DFT results

formula	symmetry	method	result
Zr2Rh12P7	P-3, #147	DFT (r2SCAN)	field gradient Vzz (Zr) -1.17 ×10²¹ V/m²; field gradient's asymmetry (Zr) 0.00; quadrupole coupling size (Zr) 4.98 MHz; highest NQR line (Zr) 1.49 MHz
ThPuBr6	R-3	r2SCAN+rVV10	site moments (Th) 0.10 μB; site moments (Pu) 5.46 μB
Ba3Pt2Au	Cmmm, #65	DFT (r2SCAN)	reflectance (450 nm) 45 %; reflectance (550 nm) 45 %; reflectance (633 nm) 44 %; reflectance (650 nm) 43 %
Y5Co2Zn	I4/mcm	DFT (r2SCAN)	log moment slope with log volume 2.57; hydrostatic bulk modulus 51.7 GPa